Computed values

GaAl3BP5 in R3m
functional: r2SCAN+SOC
remark: doubtful: it includes the strain energy of another functional's geometry
formation energy per atom: -0.5 eV atom⁻¹